Calculated properties

InGaZnO4 (indium gallium zinc oxide) (P2/m), (W(In)–Li(Zn)) defect complex, Ga and Zn ordered in rows, charge 0, spin 1, on the In site with 6 O at a mean 2.19 Å, about C1 symmetry, nucleus: W with 6 O at 1.98 to 2.13 Å, part of the defect and with the most spin by PBEsol on HSE06 geometries (remark: transition-metal guests' couplings missed their lab check; sensitive to the k-mesh; much of the isotropic part may be the PAW potential's error; the PAW potential made test molecules' isotropic parts too large; rough, as it's sensitive to the k-mesh; the orbital term is left out, and may be large; the isotropic part lacks core polarization) → tungsten-183 isotropic HFCC -17.8 MHz
monoclinic hafnium dioxide (P2_1/c), (Zr(Hf)–W(Hf)) defect complex, charge 0, spin 1, about C1 symmetry, nucleus: W with 7 O at 2.02 to 2.20 Å, part of the defect and with the most spin by PBEsol on HSE06 geometries (remark: transition-metal guests' couplings missed their lab check; much of the isotropic part may be the PAW potential's error; the PAW potential made test molecules' isotropic parts too large; the orbital term is left out, and may be large; the isotropic part lacks core polarization) → tungsten-183 isotropic HFCC -108 MHz